DFT results

With harmonic transition-state theory on optB88-vdW//rev-vdW-DF2, we obtain for the surface step NH3* + O* → NH2* + OH* on an Ru(0001) slab carrying 7.9 preadsorbed O atoms per nm² (A = 1.02 nm²) (remark: the same calculation in rev-vdW-DF2 missed its lab check on clean surfaces' barriers; a lower minimum lies just before the saddle; no saddle was found on the path) a log10 of the forward rate coefficient in s⁻¹ per surface site at 200 °C, for unit coverages of the reactants of 3.1, a log10 of the forward rate coefficient in s⁻¹ per surface site at 300 °C, for unit coverages of the reactants of 5.2 and a log10 of the forward rate coefficient in s⁻¹ per surface site at 400 °C, for unit coverages of the reactants of 6.7.
Calculations on the surface reaction SiHOC(CH3)(CHC(CH3)(O))_ads → acac_ads + SiH_ads on Ni(111) (acac: acetylacetonate) with harmonic transition-state theory on optB88-vdW//rev-vdW-DF2 (remark: the same calculation in rev-vdW-DF2 missed its lab check on barriers) yield a base-10 logarithm of the forward reaction rate constant in s⁻¹ at 200 °C of 5.7, a base-10 logarithm of the forward reaction rate constant in s⁻¹ at 300 °C of 7.0, a base-10 logarithm of the forward reaction rate constant in s⁻¹ at 400 °C of 7.9 and a 300 °C reverse rate constant per site at unit coverages, log10(k/s⁻¹) of 10.3.
Calculations on the elementary step CH3CHCH* → CH3CCH* + H* on the N-terminated (10-11) surface of ε-phase TaN with harmonic transition-state theory on rev-vdW-DF2 (remark: this method missed its lab check on barriers) yield a base-10 logarithm of the forward reaction rate constant in s⁻¹ at 200 °C of 9.5, a base-10 logarithm of the forward reaction rate constant in s⁻¹ at 300 °C of 10.3, a base-10 logarithm of the forward reaction rate constant in s⁻¹ at 400 °C of 10.8 and a 300 °C reverse rate constant per site at unit coverages, log10(k/s⁻¹) of 2.0.
Calculations on the Rh(CH2CHCH2)(CO)2* fragmentation step giving Rh(CH2CHCH2)(CO)* + CO* on an Rh(111) slab with harmonic transition-state theory on r²SCAN+rVV10//rev-vdW-DF2 (remark: the same calculation in rev-vdW-DF2 missed its lab check on barriers; the slab's lower magnetic state isn't used) yield a base-10 logarithm of the forward reaction rate constant in s⁻¹ at 200 °C of 10.8, a base-10 logarithm of the forward reaction rate constant in s⁻¹ at 300 °C of 11.3, a base-10 logarithm of the forward reaction rate constant in s⁻¹ at 400 °C of 11.6, a 300 °C reverse rate constant per site at unit coverages, log10(k/s⁻¹) of 9.9 and a reactive sticking coefficient at 300 °C (log10) of 0.0.